{"compound": "Fe4 Ir1 Rh3", "space_group": "Pmmm, orthorhombic", "method": "r²SCAN", "N(EF) [per eV per atom]": 0.82}
{"compound": "Cu6 Ge1 Pd2", "space_group": "C2/m, monoclinic", "method": "r²SCAN", "volume-normalised absorption cross-section of a small spherical particle in water over 400–700 nm [μm²/μm³]": 19, "volume-normalised absorption cross-section of a small spherical particle in water over 700–1350 nm [μm²/μm³]": 4.4}
{"compound": "Ba3 La1 Te4", "space_group": "Cmmm, orthorhombic", "method": "r²SCAN+rVV10", "N(EF) [per eV per atom]": 0.32}
{"compound": "Co1 Cu1 Ga1 Sc1", "space_group": "F-43m, cubic", "method": "r²SCAN", "minimum cobalt–gallium bond distance d_min [angstrom]": 2.64, "minimum scandium–cobalt bond distance d_min [angstrom]": 2.64, "minimum scandium–copper bond distance d_min [angstrom]": 2.64}
{"compound": "Li3 O8 P2 W1", "space_group": "C2/m, monoclinic", "method": "r²SCAN+U", "W 5d electron count per atom (filled states)": 4.0, "band center ε_5d − E_VBM of occupied W states [eV]": -2.51, "P 3p electron count per atom (filled states)": 1.1, "band center ε_3p − E_VBM of occupied P states [eV]": -6.76, "O 2p electron count per atom (filled states)": 5.1, "band center ε_2p − E_VBM of occupied O states [eV]": -4.49}
{"compound": "In1 Ni4 Sr1", "space_group": "F-43m, cubic", "method": "r²SCAN", "log-log slope of magnetic moment versus volume": 2.39, "hydrostatic bulk modulus [GPa]": 113}
{"compound": "Ti2Co2Pd", "space_group": "P4/mbm", "method": "r²SCAN", "11 component of the elastic stiffness tensor in Voigt notation [GPa]": 260, "12 component of the elastic stiffness tensor in Voigt notation [GPa]": 146, "13 component of the elastic stiffness tensor in Voigt notation [GPa]": 113, "33 component of the elastic stiffness tensor in Voigt notation [GPa]": 240, "44 component of the elastic stiffness tensor in Voigt notation [GPa]": 73.5, "66 component of the elastic stiffness tensor in Voigt notation [GPa]": 86.1}
{"compound": "CaGdNi2Al4", "space_group": "Amm2", "method": "r²SCAN", "magnetization [T]": 0.61, "spin polarization at EF [%]": -5}